Simulation summary

Task: estimate the harmonic transition-state theory on RPBE//rev-vdW-DF2 result for CCCHCC* dissociation to CCCCC* and H* on the Al/Co-terminated CoAl(110) surface at a preadsorbed I coverage of 3.3 nm⁻² (in-plane cell area 0.91 nm²).
Answer: log10(k_1/s⁻¹), forward step, T = 200 °C -9.0, log10(k_1/s⁻¹), forward step, T = 300 °C -5.0, log10(k_1/s⁻¹), forward step, T = 400 °C -2.2 and log10 of the reverse reaction rate per site in s⁻¹ at unit coverages and 300 °C 0.3

Q: What does harmonic transition-state theory on RPBE//rev-vdW-DF2 give for the reaction Ni(CH2CHCH2)(Cp)* → Ni(CH2CHCH2)* + (Cp)* on Ni-terminated δ-Ni2Si(100) (axes b < a < c) precovered with 4.8 I per nm² (1.05 nm² cell) (remark: the layer rearranges into a higher form than its reference, and a lower one may exist; may be too fast, as any rise to the separated fragments isn't counted; the reactant is unbound in this method, so this means little)?
A: The log10(k_1/s⁻¹), forward step, T = 200 °C is -10.9, the log10(k_1/s⁻¹), forward step, T = 300 °C is -7.0 and the log10(k_1/s⁻¹), forward step, T = 400 °C is -4.3.

Task: estimate the harmonic transition-state theory on rev-vdW-DF2 result for the rearrangement of Hf(NH)Br* into Hf(HBr)N* on the Hf/N termination of HfN(100) (remark: this method missed its lab check on barriers; the path's real top is probably higher; only an estimate, as no saddle converged).
Answer: log10(k_1/s⁻¹), forward step, T = 200 °C -21.6, log10(k_1/s⁻¹), forward step, T = 300 °C -15.4, log10(k_1/s⁻¹), forward step, T = 400 °C -11.1 and decadic logarithm of the backward rate coefficient in s⁻¹ at 300 °C 12.4

Task: estimate the harmonic transition-state theory on rev-vdW-DF2 result for the reaction Ru(MeCp)2* + H* → Ru(MeCp)* + MeCpH* on Ru(0001) precovered with 10.1 H per nm² (1.59 nm² cell, MeCpH: 1-methylcyclopentadiene) (remark: this method missed its lab check on clean surfaces' barriers; the search may have missed a lower arrangement of the layer; the path may rise further; only an estimate, as no saddle converged; may be too fast, as any rise to the separated fragments isn't counted).
Answer: log10(k_f/s⁻¹) at 200 °C, per site at unit coverages 0.7, log10(k_f/s⁻¹) at 300 °C, per site at unit coverages 2.8 and log10(k_f/s⁻¹) at 400 °C, per site at unit coverages 4.2

Q: What does harmonic transition-state theory on r²SCAN+rVV10//rev-vdW-DF2 give for Ni(CH2CHCH2)2(a) → Ni(CH2CHCH2)(CH2CHCH)(a) + H(a) on the Al-terminated (10-11) face of Ni2Al3 (remark: the same calculation in rev-vdW-DF2 missed its lab check on barriers)?
A: The log10(k_1/s⁻¹), forward step, T = 200 °C is 5.7, the log10(k_1/s⁻¹), forward step, T = 300 °C is 6.9, the log10(k_1/s⁻¹), forward step, T = 400 °C is 7.8, the log10 of the reverse reaction rate per site in s⁻¹ at unit coverages and 300 °C is 0.0 and the log10 of the probability of reaction per surface impingement from the gas at 300 °C is 0.0.

Task: estimate the harmonic transition-state theory on RPBE//rev-vdW-DF2 result for the reaction CHCHCCH* → CHCCHC* + H* on Rh(100).
Answer: log10(k_1/s⁻¹), forward step, T = 200 °C 6.5, log10(k_1/s⁻¹), forward step, T = 300 °C 7.7, log10(k_1/s⁻¹), forward step, T = 400 °C 8.5 and log10 of the reverse reaction rate per site in s⁻¹ at unit coverages and 300 °C 7.4

Q: What does harmonic transition-state theory on RPBE//rev-vdW-DF2 give for the bond-breaking step that turns adsorbed RuH(PF3)2 into adsorbed Ru(PF3)2 plus hydrogen adatom on Al/Ru-terminated RuAl(110) (remark: the saddle has no imaginary mode on a rigid slab)?
A: The log10(k_1/s⁻¹), forward step, T = 200 °C is 13.0, the log10(k_1/s⁻¹), forward step, T = 300 °C is 12.9 and the log10(k_1/s⁻¹), forward step, T = 400 °C is 12.9.

Task: estimate the harmonic transition-state theory on r²SCAN+rVV10//rev-vdW-DF2 result for the reaction cod* + O* → cyclo[CCH2CH2CHCHCH2CH2CH]* + OH* on Ir(100) (cod: 1,5-cyclooctadiene) (remark: the same calculation in rev-vdW-DF2 missed its lab check on barriers).
Answer: log10(k_f/s⁻¹) at 200 °C, per site at unit coverages 5.9, log10(k_f/s⁻¹) at 300 °C, per site at unit coverages 7.1, log10(k_f/s⁻¹) at 400 °C, per site at unit coverages 8.0 and log10 of the reverse reaction rate per site in s⁻¹ at unit coverages and 300 °C 3.1

Q: What does harmonic transition-state theory on rev-vdW-DF2 give for SiHBr2* dissociation to SiBr2* and H* on Mo/Si-terminated t-MoSi2(110) (remark: this method missed its lab check on barriers)?
A: The log10(k_1/s⁻¹), forward step, T = 200 °C is 6.7, the log10(k_1/s⁻¹), forward step, T = 300 °C is 7.8, the log10(k_1/s⁻¹), forward step, T = 400 °C is 8.7 and the log10 of the reverse reaction rate per site in s⁻¹ at unit coverages and 300 °C is 6.7.

Task: estimate the harmonic transition-state theory on optB88-vdW//rev-vdW-DF2 result for the reaction MoO2(acac)2* → MoO2(CH3C(O)CHC(CH2)O)(acac)* + H* on Mo(321) (acac: acetylacetonate) (remark: the same calculation in rev-vdW-DF2 missed its lab check on barriers; the barrier may be far too high, as the path may not begin at the reactant's lowest pose).
Answer: log10(k_1/s⁻¹), forward step, T = 200 °C 7.3, log10(k_1/s⁻¹), forward step, T = 300 °C 8.4 and log10(k_1/s⁻¹), forward step, T = 400 °C 9.1

Task: estimate the harmonic transition-state theory on RPBE//rev-vdW-DF2 result for I transfer from adsorbed SiBr2I to the Si/Ti-terminated C54-TiSi2(131) surface (unit cell with a < b < c) to give SiBr2* and I* (remark: a reactant or product has no intact minimum).
Answer: log10(k_1/s⁻¹), forward step, T = 200 °C 12.0, log10(k_1/s⁻¹), forward step, T = 300 °C 12.1 and log10(k_1/s⁻¹), forward step, T = 400 °C 12.1

Q: What does harmonic transition-state theory on r²SCAN+rVV10//rev-vdW-DF2 give for the reaction H2* → 2 H* on H-precovered (14.9 nm⁻²), Al/Ni-terminated NiAl(110) (in-plane cell area 0.94 nm²) (remark: the same calculation in rev-vdW-DF2 missed its lab check on clean surfaces' barriers; DFT didn't follow the whole path)?
A: The log10(k_1/s⁻¹), forward step, T = 200 °C is 6.3, the log10(k_1/s⁻¹), forward step, T = 300 °C is 6.9, the log10(k_1/s⁻¹), forward step, T = 400 °C is 7.4 and the log₁₀ of the reaction probability per gas-surface collision at 300 °C, without blocking by the layer is -3.9.

Q: What does harmonic transition-state theory on rev-vdW-DF2 give for the reaction Pt(CH3)3(Cp)* + O* → Pt(cyclo[CCHCHCHCH])(CH3)3* + OH* on Pt(111) (remark: this method missed its lab check on barriers)?
A: The log10(k_f/s⁻¹) at 200 °C, per site at unit coverages is 4.6, the log10(k_f/s⁻¹) at 300 °C, per site at unit coverages is 6.1 and the log10(k_f/s⁻¹) at 400 °C, per site at unit coverages is 7.2.

Q: What does harmonic transition-state theory on r²SCAN+rVV10//rev-vdW-DF2 give for the reaction CoCp(CO)2* → Co(cyclo[CCHCHCHCH])(CO)2* + H* on Si-terminated CoSi2(111) precovered with 2.7 N(CH3)2 per nm² (1.49 nm² cell) (remark: the same calculation in rev-vdW-DF2 missed its lab check on clean surfaces' barriers; may be too fast, as any rise to the separated fragments isn't counted)?
A: The log10(k_1/s⁻¹), forward step, T = 200 °C is 0.8, the log10(k_1/s⁻¹), forward step, T = 300 °C is 2.8, the log10(k_1/s⁻¹), forward step, T = 400 °C is 4.3 and the log₁₀ of the reaction probability per gas-surface collision at 300 °C, without blocking by the layer is -3.1.

Task: estimate the harmonic transition-state theory on optB88-vdW//rev-vdW-DF2 result for the reaction CH3CH(CH2)NC(CH3)NCH(CH3)CH3* → CH3CH(CH2)NC(CH2)NCH(CH3)CH3* + H* on Ni/Si-terminated NiSi(010) (axes b < a < c) (remark: the same calculation in rev-vdW-DF2 missed its lab check on barriers).
Answer: log10(k_1/s⁻¹), forward step, T = 200 °C 5.6, log10(k_1/s⁻¹), forward step, T = 300 °C 6.8 and log10(k_1/s⁻¹), forward step, T = 400 °C 7.7

Q: What does harmonic transition-state theory on optB88-vdW//rev-vdW-DF2 give for the reaction HCHO* → HCO* + H* on N-terminated ε-TaN(10-11) (remark: the same calculation in rev-vdW-DF2 missed its lab check on barriers)?
A: The log10(k_1/s⁻¹), forward step, T = 200 °C is 7.3, the log10(k_1/s⁻¹), forward step, T = 300 °C is 8.3, the log10(k_1/s⁻¹), forward step, T = 400 °C is 9.0, the log10 of the reverse reaction rate per site in s⁻¹ at unit coverages and 300 °C is 1.5 and the log10 of the probability of reaction per surface impingement from the gas at 300 °C is 0.0.